According to CCSD(T)//ωB97X-D3(BJ), dissociative electron ionisation of an isolated AsOBr molecule giving neutral AsO, Br⁺ and 2 outgoing electrons (remark: not checked against measurements) has a thermochemical threshold at 0 K of 14.46 eV.
According to B2GP-PLYP-D3(BJ)//ωB97X-D3(BJ), the gas-phase ion-pair formation e⁻ + nPrNH2 → CH3CH2CH2NH⁺ (rearranged) + H⁻ + e⁻ (parent molecule: propylamine) (remark: not checked against measurements) has a thermochemical threshold at 0 K of 8.79 eV.